* MgNiPdSn (space group F-43m): DFT-r2SCAN states at Fermi level with spin-orbit coupling 0.42 per eV per atom
* trigonal Co3Ga2Ta (space group P-3m1, trigonal): DFT-r2SCAN states at Fermi level with spin-orbit coupling 0.21 per eV per atom
* cubic AuPd2Sn (space group Fm-3m, cubic): DFT-r2SCAN states at Fermi level with spin-orbit coupling 0.37 per eV per atom
* monoclinic AgGe3Te4 (space group Pm, monoclinic): r²SCAN+rVV10 states at Fermi level with spin-orbit coupling 0.35 per eV per atom
* Y8SnBi5 (space group I-4): r²SCAN+rVV10 states at Fermi level with spin-orbit coupling 0.41 per eV per atom
* monoclinic Bi3Ca2Sn2 (space group C2/m, monoclinic): r²SCAN+rVV10 states at Fermi level with spin-orbit coupling 0.27 per eV per atom
* tetragonal IrNiTa2 (space group I4/mmm, tetragonal): DFT-r2SCAN states at Fermi level with spin-orbit coupling 0.64 per eV per atom, cohesive energy with spin-orbit coupling 6.92 eV/atom
* cubic AuMnNi4 (space group F-43m, cubic): DFT-r2SCAN states at Fermi level with spin-orbit coupling 0.90 per eV per atom